{"formula": "Cu2HgSiTe4", "sg": "I-42m, tetragonal", "case": "temperature: 300", "xc": "r2SCAN+rVV10", "phonon thermal conductivity along the c axis at room temperature from r2SCAN Boltzmann transport calculations [W/mK]": 2.13}